Calculated properties

## α-aluminum oxide in R-3c, Si–Hf defect pair (Si_{Al}–Hf_{Al}), charge-state-specific ground-state geometry
r2SCAN results
remark: not checked against measurements
lowest principal value of the force dipole tensor at defect charge q = -2, Fermi level at the top of the valence band (positive when it dilates the crystal): 15.4 eV
intermediate principal double-force moment of the defect (elastic dipole, positive = expansive), charge -2, Fermi level at the top of the valence band: 56.6 eV
largest eigenvalue of the defect force-dipole tensor at charge -2, with the Fermi level at the valence band edge (positive when the defect expands the lattice): 56.6 eV

## fluorinated wurtzite ZnO(10-10), with 11.9 F per nm², ligand transfer F* + Si(CH3)3(OCH3) → OCH3* + SiF(CH3)3, which hands OCH3 to a top Zn atom (originally bonded to 4 F and 1 O), 1.34 nm² cell
r²SCAN+rVV10 results
remark: this method missed its lab check on barriers; a higher saddle may lie on the way; the surface is metastable, as it has a lower form
forward activation barrier starting from the adsorbed reactant: 0.76 eV
transition-state energy relative to the separated reactants: -0.29 eV
transition-state energy relative to the adsorbed products: 0.86 eV
max_(i<j) (E_j − E_i) along the reaction path, including desorption: 0.76 eV

## amorphous indium zinc oxide with an atomic In:Zn ratio of 5:1, Zn atom (bonded to 4 O; 2.57 Å from the defect) at interstitial H (charge -1; as a hydroxyl; nearest metals Zn at 2.5 Å, Zn at 2.6 Å, In at 2.7 Å, In at 2.7 Å and In at 2.8 Å)
HSE06 on r²SCAN geometries results
remark: such values missed their lab check; a learned potential made the glass; it may ionize in a larger cell; metals trap two of the electrons, and in HSE06 such forms are almost never as stable as charge +1
QCC C_Q for Zn-67: 19.1 MHz

## hydroxylated anatase TiO2(001) with 4.7 terminal OH groups per nm², band of the Ti-O stretch of OH bonded to Ti (the lower in wavenumber of 2 such; 3 modes per cell), 1.3 nm² supercell
PBEsol results
remark: the real surface's full reconstruction is left out
mean internuclear distance r of the bonds taking part in the stretch: 1.847 Å

## gaseous SiH3(NiPr2), name: (diisopropylamino)silane (DIPAS)
G0W0@ωB97X-D3(BJ)//ωB97X-D3(BJ) results
remark: not checked against measurements
binding energy of occupied level 17, counted from the highest, with levels of like energy grouped: 22.4 eV
binding energy of occupied level 18, counted from the highest, with levels of like energy grouped: 23.4 eV
binding energy of occupied level 19, counted from the highest, with levels of like energy grouped: 25.0 eV
binding energy of occupied level 20, counted from the highest, with levels of like energy grouped: 27.8 eV

## gaseous Pt(NH2)2F4
ωB97M-V//ωB97X-D3(BJ) results
remark: spin-contaminated; a species has a lower, rearranged form
spin multiplicity M of the ground electronic state: 1

## ordered In0.25Al0.75As in P-43m, substitutional Re impurity at the Al site, chemically ordered alloy
G₀W₀@r²SCAN + r²SCAN relaxation energies results
remark: spin-orbit coupling matters here, and is left out; less sure for a partly filled d or f shell; not converged with the cell's size; not checked against measurements
transition level ε(0/1+) measured from the VBM: 0.89 eV
transition level ε(1−/0) measured from the VBM: 1.92 eV

## gas-phase reaction MoOCl4 + Si(OH)(CH3)(OSiH3)2 → Mo(OSi(CH3)(OSiH3)2)(OH)Cl4, second reactant: a molecular model of a silanol beside a methyl; surface modeled: a low-k organosilicate
PW6B95-D3(BJ)//ωB97X-D3(BJ) results
remark: not checked against measurements
ΔH_rxn at 298 K: 1.6 kJ mol⁻¹

## C in Fd-3m, B on C's site next to O on C's site, charge -2, C1 symmetry, atom: the defect's B, with 1 O and 3 C as neighbours
PBEsol at r²SCAN's lattice results
highest single-atom vibrational wavenumber with all other atoms frozen: 1009 cm-1

## surface-chlorinated monoclinic HfO2(-111) (Cl coverage: 9.2 atoms/nm²), ligand transfer Cl* + Hhfac → hfac* + HCl, which hands hfac to a top Hf atom (originally bonded to 4 O and 3 Cl), surface unit cell of 1.31 nm²
RPBE//r²SCAN+rVV10 results
remark: not checked against measurements; a far lower form of the product probably exists; includes the strain of a crowded layer
ΔE (separated reactants → separated products): 1.35 eV
ΔE_rxn (separated reactants → adsorbed products, before desorption): 1.43 eV
desorption energy of the volatile product: -0.08 eV

## loss of one F atom from adsorbed MoO2F2 to the Mo(110) surface, leaving MoO2F* and F*, at a CH3 precoverage of 7.1 per nm², 1.12 nm² surface supercell
harmonic transition-state theory on r²SCAN+rVV10//rev-vdW-DF2 results
remark: the same calculation in rev-vdW-DF2 missed its lab check on clean surfaces' barriers; the barrier may be too high, as the path starts above the reactants' lowest state; the saddle has no imaginary mode on a rigid slab; may be too fast, as any rise to the separated fragments isn't counted
log₁₀ of the forward rate constant k_f (s⁻¹) at 200 °C: 3.4
log₁₀ of the forward rate constant k_f (s⁻¹) at 300 °C: 5.1
log₁₀ of the forward rate constant k_f (s⁻¹) at 400 °C: 6.3
log₁₀ of the reaction probability per gas-surface collision at 300 °C, without blocking by the layer: 0.0

## SiH3/RhSi(011) (MnP-type, b < a < c setting, Si-terminated) with 8.8 Cl/nm² preadsorbed, 1.58 nm² surface supercell
r²SCAN+rVV10//rev-vdW-DF2 results
remark: the same calculation in rev-vdW-DF2 missed its lab check on clean surfaces
formation energy w.r.t. SiH4(g) + H2(g): -1.01 eV

## interstitial oxygen near the interface between HfO2 and Si(001), 0.5 Å into the amorphous HfO2 from interface 1, the upper (001) face of Si against HfO2, bonded to 1 Hf + 2 Si at charge 0, bonded to 1 Hf + 1 Si at charge -2
HSE06 results
remark: one site in one model; one charge is only metastable; includes a wider rearrangement of the stack; the defect moves or rebonds away from this site; not converged with the cell's size; this method missed its lab check; includes rebonding
offset ΔQ of the potential energy minima in the configuration coordinate diagram, 0/-2: 28.9 amu^½ Å

## monoclinic gallium(III) oxide, Hf–Fe defect pair (Hf_{Ga}–Fe_{Ga}), charge +1, spin 5/2, on the Ga site with 6 O at a mean 2.00 Å and the Ga site with 6 O at a mean 2.00 Å, about C1 symmetry, nucleus: O with 2 Ga at 1.84 Å and 1 Fe at 1.96 Å, 1.96 Å from the atom with the most spin
HSE06 results
N_p↑ − N_p↓ in the atom's PAW sphere: 0.086 electrons

## 4H-SiC(000-1) slab whose top-layer C atoms are each capped with a single H, etch step H(g) → H (on the site's own C), with the surface's Si-C (the named bond) parted, which frees CH4 (the first reaction of H• near the C-Si back bond of (*Si)CH3; once the site has reacted with 2 H2), 0.98 nm² supercell
r²SCAN+rVV10 results
remark: this method missed its lab check on barriers; another bond may react more easily; on the hexagonally stacked one of this polytype's two terraces; semilocal DFT tends to lower or remove radicals' barriers
E(TS) − E(adsorbed reactants): 0.25 eV
transition-state energy relative to the separated reactants: 0.16 eV
E_a (reverse): 2.93 eV
overall barrier height (largest energy of any state relative to any preceding state): 0.25 eV

## tungsten in Im-3m, ordered alloy with Sn substituting for 1 of 16 W atoms, W15Sn cell in Pm-3m, no net charge, uniaxial-stress tension in [100], other stress components zero
r2SCAN results
σ_true (tension, ε = 15%): 24.8 GPa
σ_true (tension, ε = 17.5%): 24.6 GPa
σ_true (tension, ε = 20%): 21.9 GPa

## ruthenium metal in P63/mmc, nickel atoms randomly occupying ruthenium lattice sites, c = 12.0/100 per lattice site, no phonons, direction-averaged
r²SCAN + Kubo-Greenwood on PBEsol geometries results
ρ_0: 28.4 micro-ohm cm
specific residual resistivity of the defects ρ_0/c: 2.4 μΩ cm per % of sites

## amorphous indium gallium oxide with an atomic In:Ga ratio of 1:5, O atom (bonded to 1 In and 3 Ga at 1.91 to 2.55 Å), pristine, quenched model 5
r2SCAN results
remark: such values missed their lab check; a learned potential made the glass
¹⁷O quadrupole coupling constant (C_Q): 2.49 MHz
η_Q: 0.35

## gaseous ZnMe(NHtBu), name: (tert-butylamido)(methyl)zinc
binary-encounter-Bethe (BEB) theory on G0W0 levels//ωB97X-D3(BJ) results
remark: not checked against measurements
ionization rate constant K_iz for Maxwellian electrons at T_e = 2 eV: 5.9e-16 m³/s
ionization rate constant K_iz for Maxwellian electrons at T_e = 3 eV: 4.3e-15 m³/s
ionization rate constant K_iz for Maxwellian electrons at T_e = 5 eV: 2.7e-14 m³/s
ionization rate constant K_iz for Maxwellian electrons at T_e = 10 eV: 1.4e-13 m³/s

## bare Al(111) surface, ordered monolayer of the phosphonic acid C6H6F9O3P (R-PO(OH)2 → RPO3H* + ½ H2, R = 1H,1H,2H,2H-perfluorohexyl), surface density 2.9 molecules per nm², 1 in each cell
r²SCAN+rVV10 on rev-vdW-DF2 geometries results
remark: not checked against measurements
surface work function prior to functionalisation: 4.14 eV

## amorphous InGaZnO4, O atom (bonded to 1 In and 3 Zn; 2.71 Å from the defect) at an O vacancy with one H 2.2 Å away (charge -1; as H on metal; the missing O was bonded to 1 Ga and 2 Zn; the metals nearest to the vacant site are Zn at 1.6 Å, Ga at 1.7 Å, Zn at 1.7 Å, Zn at 2.7 Å and Zn at 3.3 Å)
r2SCAN results
remark: not checked against measurements; a learned potential made the glass; it may ionize in a larger cell; metals trap two of the electrons, and in HSE06 such forms are almost never as stable as charge +1; without the cell's charged background, about 0.2 eV higher per unit of positive charge; with the core hole its sign may differ
initial-state O 1s binding energy relative to the average for oxygen in the defect-free film: 0.55 eV
initial-state contribution to the O 1s binding energy shift, referenced to the same atom with no defect present: 0.22 eV

## HfZrO4 in Pc, W on Hf's site, polar orthorhombic phase, Hf and Zr in alternate (001) planes, charge -1, spin 3/2, about C1 symmetry, nucleus: O with 2 Zr at 2.01 to 2.14 Å and 1 W at 2.06 Å, 2.06 Å from the atom with the most spin
r²SCAN on HSE06 geometries results
remark: in a test radical the isotropic part was over 25% off the all-electron value
a_iso(¹⁷O): -4.88 MHz
¹⁷O anisotropic HFCC A_aniso (A∥ = A_iso + 2A_aniso): 1.82 MHz

## polar orthorhombic (Pca21) Hf0.5Zr0.5O2 with Y on 12.5% of the cation sites and compensating vacancies on 3.12% of the O sites, clamped to the polar phase's (001) plane at -2% biaxial strain, in its own lowest orientation, one quasi-random Hf14Zr14Y4O62 cell
r²SCAN+rVV10 results
Q_Bader(Y), mean: 2.25 e
Q_Bader(Hf), mean: 2.72 e
Q_Bader(Zr), mean: 2.68 e
Q_Bader(O), mean: -1.36 e

## gas-phase reaction CoH(PF3)4 → CoH(PF3)3 + PF3
a collision-limit estimate on ωB97M(2)//PBE0-D3(BJ) with Lindemann falloff results
remark: not checked against measurements
upper-limit log10 k (k in s⁻¹) at 300 °C with 100 Pa of N2 as bath gas: -1.4